Calculated properties

Task: estimate the GGA-PBE result for ScCrHfO5 (Cc, #9).
Answer: volume 11.4 Å^3/atom